| compound | symmetry | functional | result |
|---|---|---|---|
| Cr$_{2}$MnSe$_{4}$ | C2/m, No. 12 | r²SCAN+rVV10 | density 5.67 g/cm³; energy relative to competing phases 16 meV atom⁻¹; cohesive energy 3.98 eV atom⁻¹ |
| Fe$_{2}$Ta | P6$_{3}$/mmc, No. 194 | DFT-r2SCAN | density 12.00 g/cm³; energy relative to competing phases -11 meV atom⁻¹; cohesive energy 5.85 eV atom⁻¹; density of states at the Fermi level 0.84 per eV per atom |